{"formula": "CsRhSe₂", "sg": "R3m, no. 160", "xc": "DFT-r2SCAN", "V/N [Å³ per atom]": 25.7}
{"formula": "PtCuAl6", "sg": "Pmmm", "case": "Au substituting for Pt, 25% Au", "xc": "DFT (LDA)", "remark": "doubtful: the k-mesh, or the interpolation on it, may be too coarse", "N(E) within ~0.4 eV of EF [states/eV per atom]": 0.360}
{"formula": "Hf₃Zr₃NbN₈", "sg": "R3̄m, no. 166", "xc": "DFT-PBEsol", "N(E) within ~0.4 eV of EF [states/eV per atom]": 0.308}
{"formula": "Sc₃FeSi₃", "sg": "C2/m, no. 12", "case": "Fe-site Ni (NiFe), 1 in 6", "xc": "AM05", "N(E) within ~0.4 eV of EF [states/eV per atom]": 0.647}
{"formula": "CaAl₂Te₄ (100) surface", "sg": "P4/nbm, no. 125", "case": "8.0 Å film", "xc": "DFT-r2SCAN", "E_vac − E_CBM [eV]": 3.62}
{"formula": "Fr₂NiO₂", "sg": "I4/mmm, no. 139", "case": "O-site N (NO), 1 in 10", "xc": "sX-LDA", "remark": "doubtful", "computed largest energy gap near the Fermi level [eV]": 1.662, "computed HOMO-LUMO energy gap ΔEHL [eV]": 1.662, "net spin magnetization integrated over the cell [μ_B]": 9, "largest single-site spin moment (m_max) [μ_B]": 1.652}
{"formula": "Nb₅Ir₇", "sg": "Pmm2, no. 25", "xc": "DFT-HSE06", "N(E) within ~0.4 eV of EF [states/eV per atom]": 0.642}
{"formula": "CaRuSn (100) surface", "sg": "P4/nmm, no. 129", "case": "6.8 Å film", "xc": "DFT-r2SCAN", "work function [eV]": 3.59}
{"formula": "Ag₂SnSb", "sg": "P2₁/m, no. 11", "case": "neutral Sn on the Ag site (SnAg) (site 2 of 2), 32-atom cell, from the pure elements", "xc": "DFT-PBEsol", "energy of formation [eV]": 0.10}
{"formula": "BaSr₃Mg₄Ag₄", "sg": "Amm2, no. 38", "xc": "DFT (LDA)", "computed E_gap [eV]": 0.00}
{"formula": "NbCrP", "sg": "P31m, no. 157", "case": "P-site Cl (ClP) (next to 6 Cr and 3 Nb), 1 in 9", "xc": "PBEsol+DMFT", "largest screened d-shell local moment in the paramagnetic phase [μ_B]": 1.223, "max. instantaneous d moment [μ_B]": 2.345}
{"formula": "D019 WIr₃", "sg": "P6₃/mmc, no. 194", "case": "Ir-site Mg (MgIr), 1 in 18", "xc": "DFT-r2SCAN", "N(E) within ~0.4 eV of EF [states/eV per atom]": 0.543}
{"formula": "trichromium silicide", "sg": "Pm3̄n, no. 223", "case": "Si-site Mg (MgSi), 1 in 8", "xc": "OFR2", "substitutional energy [eV]": 3.56}
{"formula": "ZrTaNb6", "sg": "Amm2", "xc": "DFT-HSE06", "N(E) within ~0.4 eV of EF [states/eV per atom]": 1.173}
{"formula": "Ta2TiC3", "sg": "P-3m1", "case": "neutral Ta-on-Ti antisite, 48-atom cell, from the pure elements", "xc": "DFT-PBEsol", "energy of formation [eV]": 0.29}
{"formula": "TiTa₄Mo₅", "sg": "P4/mmm, no. 123", "xc": "BEEF-vdW", "computed E_gap [eV]": 0.00}